Computed values

Compound, Space group, Method, Remark, Result
GaSH, "P1, No. 1", PBEsol+D3(BJ), -, atomic volume 17 Å3/atom
SrHSCl, "P63mc, No. 186", PBEsol, without LO-TO splitting, highest-frequency Γ mode without LO–TO splitting 2633 cm^-1
PbCdSnSe3, "P3m1, No. 156", HSE06, without LO-TO splitting, highest-frequency Γ mode without LO–TO splitting 162 cm^-1
CaP2N4, "Cc, No. 9", r²SCAN, -, atomic volume 12 Å3/atom